Calculated properties

At the scalar-relativistic ωB97M-V level, an isolated pair of neutral He and N atoms (lowest electronic state found, relative to the separate atoms) (remark: not checked against measurements) shows an interaction energy (0.05 Å apart) of 3041.1 eV, an interaction energy (0.07 Å apart) of 1969.3 eV, an interaction energy (0.1 Å apart) of 1208.5 eV, an interaction energy (0.125 Å apart) of 874.3 eV, an interaction energy (0.15 Å apart) of 661.0 eV and an interaction energy (0.2 Å apart) of 406.9 eV. At the scalar-relativistic r2SCAN level, a pair of neutral Zn and I atoms in vacuum (zero of energy at infinitely separated atoms, lowest electronic state obtained) (remark: not checked against measurements) shows an interaction energy (2.2 Å apart) of -1.121 eV and an interaction energy (2.4 Å apart) of -1.544 eV.